Computed values

1. monoclinic ZrO2 in P21/c, Ge on Zr's site next to a vacancy of O, charge +1, spin 1/2, on the O site with 3 Zr at a mean 2.09 Å, about C1 symmetry, nucleus: Zr with 7 O at 2.06 to 2.28 Å, 3.72 Å from the atom with the most spin: DD-PBE0 on HSE06 geometries (remark: this charge is never the stable one; the isotropic part lacks core polarization) ⁹¹Zr dipolar hyperfine term T (A∥ = a_iso + 2T) -0.71 MHz